Computed values

1. amorphous SiO2 with 4.1 OH per nm², band of the antisymmetric deformation of CH3 bonded to O (4 modes per cell) at the reacting site after the step O-H* + O-Hf(OMe)3* → (O)2Hf(OMe)2* + MeOH (earlier: Hf(OMe)4 monomer binds at O-H and loses OMe as MeOH), 1.5 nm² cell: GGA-PBEsol (remark: such values missed their lab check in r2SCAN+rVV10; one small patch, and a learned potential made the glass; the product may have lower forms) harmonic wavenumber (intensity-weighted mean) 1424 cm-1